ClF3PtRb2 (Amm2) was studied in r2SCAN+SOC, where its spin splitting of the valence band equals 8 meV, its coefficient α of the SOC-induced valence-band spin splitting equals 0.10 eV Å and its energy separation of the spin-split conduction bands equals 0.00 meV. Within r2SCAN+SOC, PdF2 (P3121) is found to have a spin splitting of the valence band of 6 meV, a coefficient α of the SOC-induced valence-band spin splitting of 0.07 eV Å and an energy separation of the spin-split conduction bands of 4 meV. C2H9N4O4P (Cc) was studied in r2SCAN+SOC, where its spin splitting of the valence band equals 0.00 meV and its energy separation of the spin-split conduction bands equals 0.00 meV. CaIrO3-type Al2O3 (Cmcm) was studied in r2SCAN+SOC, where its spin splitting of the valence band equals 0.00 meV, its coefficient α of the SOC-induced valence-band spin splitting equals 0.00 eV Å, its energy separation of the spin-split conduction bands equals 0.00 meV and its conduction-band spin-splitting coefficient α equals 0.00 eV Å. Within r2SCAN+SOC, F6In2Si (P-3m1) is found to have a spin splitting of the valence band of 0.00 meV, a coefficient α of the SOC-induced valence-band spin splitting of 0.00 eV Å, an energy separation of the spin-split conduction bands of 0.00 meV and a conduction-band spin-splitting coefficient α of 0.00 eV Å. LaTe2 (Immm) was studied in r2SCAN+SOC, where its spin splitting of the valence band equals 0.00 meV, its coefficient α of the SOC-induced valence-band spin splitting equals 0.00 eV Å, its energy separation of the spin-split conduction bands equals 0.00 meV and its conduction-band spin-splitting coefficient α equals 0.00 eV Å. Within r2SCAN+SOC, B12H12Hg (C2/c) is found to have a spin splitting of the valence band of 0.00 meV, a coefficient α of the SOC-induced valence-band spin splitting of 0.00 eV Å, an energy separation of the spin-split conduction bands of 0.00 meV and a conduction-band spin-splitting coefficient α of 0.00 eV Å. CsLiAg2Cl4 (I-42m) was studied in r2SCAN+SOC, where its spin splitting of the valence band equals 0.00 meV and its energy separation of the spin-split conduction bands equals 0.00 meV. Within r2SCAN+SOC, CaO6P2 (Cc) is found to have a spin splitting of the valence band of 0.00 meV and an energy separation of the spin-split conduction bands of 0.00 meV. Within r2SCAN+SOC, Be2CsO10P3 (C2/c) is found to have a spin splitting of the valence band of 0.00 meV, a coefficient α of the SOC-induced valence-band spin splitting of 0.00 eV Å, an energy separation of the spin-split conduction bands of 0.00 meV and a conduction-band spin-splitting coefficient α of 0.00 eV Å. Within r2SCAN+SOC, Ag2PRbS2Se2 (C2) is found to have a spin splitting of the valence band of 0.00 meV, a coefficient α of the SOC-induced valence-band spin splitting of 0.09 eV Å, an energy separation of the spin-split conduction bands of 0.00 meV and a conduction-band spin-splitting coefficient α of 0.06 eV Å. RbYbZrF7 (Cmcm) was studied in r2SCAN+SOC, where its spin splitting of the valence band equals 0.00 meV, its coefficient α of the SOC-induced valence-band spin splitting equals 0.00 eV Å, its energy separation of the spin-split conduction bands equals 0.00 meV and its conduction-band spin-splitting coefficient α equals 0.00 eV Å. C14H12N2O5 (P-1) was studied in r2SCAN+SOC, where its spin splitting of the valence band equals 0.00 meV, its coefficient α of the SOC-induced valence-band spin splitting equals 0.00 eV Å, its energy separation of the spin-split conduction bands equals 0.00 meV and its conduction-band spin-splitting coefficient α equals 0.00 eV Å. Ac2CrO6 (C2/c) was studied in r2SCAN+SOC, where its spin splitting of the valence band equals 0.00 meV, its coefficient α of the SOC-induced valence-band spin splitting equals 0.00 eV Å, its energy separation of the spin-split conduction bands equals 0.00 meV and its conduction-band spin-splitting coefficient α equals 0.00 eV Å. Within r2SCAN+SOC, O12TeY6 (R-3) is found to have a spin splitting of the valence band of 0.00 meV, a coefficient α of the SOC-induced valence-band spin splitting of 0.00 eV Å, an energy separation of the spin-split conduction bands of 0.00 meV and a conduction-band spin-splitting coefficient α of 0.00 eV Å. F5GeIn (Immm) was studied in r2SCAN+SOC, where its spin splitting of the valence band equals 0.00 meV, its coefficient α of the SOC-induced valence-band spin splitting equals 0.00 eV Å, its energy separation of the spin-split conduction bands equals 0.00 meV and its conduction-band spin-splitting coefficient α equals 0.00 eV Å. Within r2SCAN+SOC, beta-TaON (P21/c) is found to have a spin splitting of the valence band of 0.00 meV, a coefficient α of the SOC-induced valence-band spin splitting of 0.00 eV Å, an energy separation of the spin-split conduction bands of 0.00 meV and a conduction-band spin-splitting coefficient α of 0.00 eV Å. B17H17S2 (P-1) was studied in r2SCAN+SOC, where its spin splitting of the valence band equals 0.00 meV, its coefficient α of the SOC-induced valence-band spin splitting equals 0.00 eV Å, its energy separation of the spin-split conduction bands equals 0.00 meV and its conduction-band spin-splitting coefficient α equals 0.00 eV Å. Within r2SCAN+SOC, N4WZn3 (I-42m) is found to have a spin splitting of the valence band of 49 meV, an energy separation of the spin-split conduction bands of 12 meV and a conduction-band spin-splitting coefficient α of 0.31 eV Å. C26H27NO4 (P1) was studied in r2SCAN+SOC, where its spin splitting of the valence band equals 0.00 meV and its energy separation of the spin-split conduction bands equals 0.00 meV. GeSe4U (P2/m) was studied in r2SCAN+SOC, where its spin splitting of the valence band equals 0.00 meV, its coefficient α of the SOC-induced valence-band spin splitting equals 0.00 eV Å, its energy separation of the spin-split conduction bands equals 0.00 meV and its conduction-band spin-splitting coefficient α equals 0.00 eV Å. Within r2SCAN+SOC, As2Ba5OPt (Cmc21) is found to have a spin splitting of the valence band of 0.00 meV and an energy separation of the spin-split conduction bands of 14 meV. C12H13F3N2O4 (P21) was studied in r2SCAN+SOC, where its spin splitting of the valence band equals 0.00 meV and its energy separation of the spin-split conduction bands equals 0.00 meV. PbCuO2Cl (Cmcm) was studied in r2SCAN+SOC, where its spin splitting of the valence band equals 0.00 meV, its coefficient α of the SOC-induced valence-band spin splitting equals 0.00 eV Å, its energy separation of the spin-split conduction bands equals 0.00 meV and its conduction-band spin-splitting coefficient α equals 0.00 eV Å.